dissociation of adsorbed CH$_{3}$CHO into adsorbed CH$_{3}$CO and H on Cu(111) by harmonic transition-state theory on RPBE//rev-vdW-DF2 => log10 of the backward rate constant in s⁻¹ (300 °C, per site at unit coverages) 8.2, log10 of the reaction probability per collision from the gas (300 °C) -13.7
gas-phase dissociative ionization e⁻ + ZnMe(OtBu) → ZnMe + OtBu⁺ (rearranged) + 2 e⁻ by B2GP-PLYP-D3(BJ)//ωB97X-D3(BJ) (remark: not checked against measurements) => thermochemical threshold energy at 0 K 9.72 eV
amorphous In-Ga-Zn oxide (In:Ga:Zn = 3:1:1), Ga atom (bonded to 5 O; 2.85 Å from the defect) at interstitial H (charge +1; as a hydroxyl; nearest metals In at 2.6 Å, In at 2.7 Å, In at 2.8 Å, Ga at 2.8 Å and In at 3.0 Å) by r2SCAN meta-GGA (remark: not checked against measurements; a learned potential made the glass; without the cell's charged background, about 0.2 eV higher per unit of positive charge; with the core hole its sign may differ) => initial-state Ga 1s binding-energy shift (relative to its element's mean in the defect-free film) 0.22 eV, initial-state Ga 1s binding-energy shift (relative to the same atom without the defect) 0.15 eV
β-silicon nitride, nitrogen vacancy, charge -2, spin 1/2, on the N site with 3 Si at a mean 1.74 Å, about Cs symmetry, nucleus: Si with 3 N at 1.83 to 1.91 Å and 2 Si at 2.47 Å, with the most spin by PBEsol on HSE06 geometries => net spin on the atom (in its Voronoi cell) 0.223 electrons
the gas-phase reaction BiH3 + H2O → BiH2(OH) + H2 by ωB97M(2)//PBE0-D3(BJ) (remark: not checked against measurements) => reaction enthalpy at 298 K 23.1 kJ/mol
amorphous In-Ga-Zn-O (In:Ga:Zn = 5:1:3), O atom (bonded to 3 In and 1 Ga; 3.05 Å from the defect) at interstitial H (charge +1; as a hydroxyl; nearest metals Zn at 2.4 Å, In at 2.7 Å, Ga at 2.8 Å, In at 2.8 Å and Zn at 3.0 Å) by r2SCAN meta-GGA (remark: such values missed their lab check; a learned potential made the glass) => quadrupole coupling C_Q of ¹⁷O 2.24 MHz, field-gradient asymmetry η 0.25
wz-GaN with a cation-site Lu concentration of 16.7%, (0001) film at -2% biaxial strain, one quasi-random Ga40Lu8N48 cell by DFT-LDA (remark: not checked against measurements) => electromechanical coupling kt² 1.9 %
ZnO (P63mc) with Mg on 6.25% of the Zn sites (2.6×10²¹ cm⁻³), periodic array of neutral dopants, at the undoped r2SCAN lattice, no spin-orbit coupling by LAK on r²SCAN geometries (remark: not checked against measurements) => shift of the valence band edge on doping (aligned at the host's cores) -0.054 eV, spectral weight kept by the valence band edge 93 %, share of the valence band edge on Mg 0.1 %, shift of the conduction band edge on doping (aligned at the host's cores) 0.080 eV, spectral weight kept by the conduction band edge 99 %, share of the conduction band edge on Mg 1.3 %